First-principles data

Compound & System & Functional & Remark & Result \\
\hline
additional tungsten atom in the amorphous SiO₂ matrix & charge state +2, EF at midgap, averaged over the lowest-energy site of each cell & HSE06 on r²SCAN geometries & not checked against measurements; a learned potential made the glass & solution energy relative to a free W atom -1.32 eV \\
amorphous InZnO_x (In/Zn = 2/1) & In atom (bonded to 6 O; 3.90 Å from the defect) at interstitial H (charge -1; as H on metal; nearest metals In at 1.8 Å, In at 2.1 Å, In at 2.4 Å, Zn at 3.0 Å and Zn at 3.1 Å) & HSE06 on r²SCAN geometries & such values missed their lab check, which had only other elements; a learned potential made the glass; usually not the lowest form at this charge; the sign means little, as η is near 1 & ¹¹⁵In quadrupolar coupling constant C_Q -199 MHz \\
the gas-phase dissociative ionization e⁻ + InCpMe2 → InMe2 + Cp⁺ + 2 e⁻ & - & CCSD(T)//ωB97X-D3(BJ) & not checked against measurements & thermochemical threshold at 0 K 11.06 eV \\
fluorinated m-HfO₂(-111) slab with 18.3 F atoms per nm² of surface & N atom (bonded to 2 C and Si, and to Hf of the surface; one of 2 alike) of intact adsorbed SiH(NMe2)3, θ = 0.76 nm⁻² & r²SCAN+rVV10 & the surface is metastable, as it has a lower form; a bond of the surface opens & nitrogen–carbon bond length 1.49 angstrom; nitrogen–silicon bond length 1.77 angstrom; bond length between adsorbate N and surface Hf 2.46 angstrom; height relative to the topmost heavy atom of the surface before adsorption 1.8 angstrom \\
amorphous Ta₂O₅ surface with OH at an areal density of 4.7 nm⁻² & C atom (in C9H24N3Zr; bonded to 3 H and C; one of 3 alike) of the adsorbed product of the step O-H* + Zr(NEtMe)4 → O-Zr(NEtMe)3* + HNEtMe, θ = 0.79 nm⁻² & r²SCAN on r²SCAN+rVV10 geometries & one small patch, and a learned potential made the glass; the surface is metastable, as it has a lower form; the product may have lower forms & Bader atomic charge q(C) in the electronic ground state -0.04 e; atoms-in-molecules (AIM) charge on C with the core vacancy present and its charge counted -1.14 e; Bader electron gain ΔN of the adsorbate in response to core ionization (overestimates the transferred charge) 0.07; range of initial-state C 1s core-level shifts among like atoms (max − min) 0.39 eV \\
α-cristobalite SiO2(101) with 4.9 single silanols per nm² & band of the rock of CH3 bonded to C (mixed with the Si-O stretch of O bonded to Mo and Si; Mo-O stretch of O bonded to Mo and Si; the lower in wavenumber of 2 such; one mode per cell) at the reacting site after the step O-MoCl4* + AlEt3 → O-MoEtCl3* + AlEt2Cl (earlier: MoCl5 binds at O-H and loses Cl as HCl), 1.6 nm² cell & r²SCAN+rVV10 & the product may have lower forms & contribution of the assigned motion to the band 29 % \\
sinoite (Si₂N₂O) & Cr_Si, M_tot = 1 μ_B at q = +1, M_tot = 2 μ_B at q = 0 & r²SCAN + one-dimensional multiphonon theory with HSE06 coupling & such values missed their lab check badly, and real capture can be far faster & direct multiphonon hole capture cross-section at 300 K, charge state 0 1.9e-16 cm² \\
GaN & P_N-Li_Ga pair, charge -1, spin 1/2, about C3v symmetry, nucleus: Ga with 4 N at 1.90 to 1.97 Å and 1 Li at 2.69 Å, 4.7 Å from the atom with the most spin, mean of 3 alike & HSE & the isotropic part lacks core polarization & smallest-magnitude principal value of the ⁶⁹Ga hyperfine tensor -4.15 MHz; intermediate-magnitude principal value of the ⁶⁹Ga hyperfine tensor -4.39 MHz; ⁶⁹Ga principal hyperfine coupling constant (largest in magnitude) 4.92 MHz \\
H₂* → 2 H* on O-precovered Ir(211) (9.1 O/nm²) & slab area 1.09 × 10⁻¹⁴ cm² per cell & rev-vdW-DF2 & this method missed its lab check on clean surfaces' barriers; the layer has a lower arrangement that the search missed; the search may have missed a lower arrangement of the layer; the saddle is mainly another motion than the bond's breaking; the clean surface's value is doubtful & coverage-induced shift of the transition-state energy from its clean-surface value, both relative to the gas phase 0.00 eV \\
clean Co(0001) & C atom (in CH3Al; bonded to 3 H and Al) of reacted AlHMe2 (split into CH3Al (on Co), H (on Co) and CH3 (on Co)), θ = 1.19 nm⁻² & r²SCAN ΔSCF on r²SCAN+rVV10 geometries & not checked against measurements; other products may be lower; the hole is probably overscreened in this small cell & core-level C 1s binding-energy shift (relative to C bonded to 3 H and Al in gaseous AlHMe2, after adding the adsorbate-free surface's work function) -0.97 eV; final-state (screening) part of the C 1s shift (relative to C bonded to 3 H and Al in gaseous AlHMe2, after adding the adsorbate-free surface's work function) -2.07 eV \\
aqueous oxidation of the Ge-Ge bond of GeH3-GeH3 (a cluster model of germanium) by H2O2 with HF & extra explicit H2O: 3, etchant: 1 M and preassociated, oxidation: single-step & PBE0-D3(BJ)/SMD//B3LYP-D4 & this method missed its lab check; B3LYP-D4 and ωB97M-V disagree, so the saddle may be misplaced; ωB97M-V's barriers for Ge and SiGe are far above those from measured etch rates & overall free-energy barrier ΔG‡ (25 °C, largest climb from the reactants or any earlier minimum) 145.9 kJ mol⁻¹; log10(k_Eyring/s⁻¹) per bond at 25 °C with 1 mol/L pre-associated etchant -12.8 \\
the aqueous cleavage of the Hf-O bond of Hf(OH)3-OHf(OH)3 (a cluster model of HfO2) by water & 6 further explicit waters, in pure water, hydrolysis & r²SCAN-D4/SMD//B3LYP-D4 & this method missed its lab check; the change with temperature is unreliable; the metal has fewer neighbors than in many solids, so may react far more easily than its film; the metal may hold too few waters; ωB97M-V's barriers on metals are below measured ones; forms with a further bridge, which can be much lower, were left out & log₁₀(k_TST/s⁻¹) per bond (pure H₂O, 80 °C) 6.0; log₁₀(k_TST/s⁻¹) per bond (pure H₂O, 160 °C) 7.3 \\
amorphous InGaO_x (In/Ga = 2/1) & O atom (bonded to 3 In and 1 Ga at 1.93 to 2.44 Å), pristine, quenched model 6 & LAK on r²SCAN geometries & such values missed their lab check; a learned potential made the glass & ¹⁷O quadrupole coupling constant (C_Q) 2.12 MHz \\
dissociation of adsorbed Al(C₂H₅)₃ into adsorbed Al(C₂H₅)₂ and C₂H₅ on Al-terminated Al₃Ta(110) with 7.2 preadsorbed Cl atoms per nm² & slab area 1.4 × 10⁻¹⁴ cm² per cell & rev-vdW-DF2 & this method missed its lab check on clean surfaces' barriers; the barrier may be far too high, as the path may not begin at the reactant's lowest pose; the surface itself rearranges; counts from the reactant's rearranged layer; the top may be too high, as its layer is in a higher form than the reactant's; may include a further rebuilding of the surface; any barrier to entering the layer is left out & transition-state energy relative to the gas-phase reactant -0.19 eV \\
rutile cell of 16 TiO₂ formula units in which 1 La and 1 P occupy Ti sites & most stable configuration found, fully relaxed cell, P1 symmetry & DD-PBE0 on r²SCAN+rVV10 geometries & not checked against measurements; the rutile cell is partly reconstructed; the rutile cell can't hold a distortion that may lower it & calculated band gap Eg 3.5 eV \\
Al(CH3CH(CH2)CH3)3 adsorbed on Al-terminated RuAl(100) precovered with 1.9 tmm per nm² & 1.61 nm² cell, tmm: trimethylenemethane & rev-vdW-DF2 & this method missed its lab check on clean surfaces & surface binding energy of the adsorbate, Eb (negative if bound) -0.93 eV \\